DFT results

6H-CdI₂ (#156), 2D form, 2-layer stack; PBE+D3(BJ); mean distance to the nearest neighbour 2.999 Å; height between the outermost atoms 10.33 Å; mean spacing of the layers 6.862 Å